{"compound": "Zr₄Ni₂N", "space_group": "Fd-3m, No. 227", "system": "neutral N vacancy defect, μ_N at the N-rich limit", "method": "r2SCAN", "defect formation energy without geometry optimisation [eV]": 4.84, "ΔM_tot [Bohr magnetons]": 0.0}